* Ti₇N (space group R-3): r2SCAN meta-GGA incompressibility 127 GPa
* K₂Hf₃O₆(O₂) (space group P2₁/m): HSE06 hybrid DFT (remark: without LO-TO splitting) highest optical phonon frequency at Γ 973 1/cm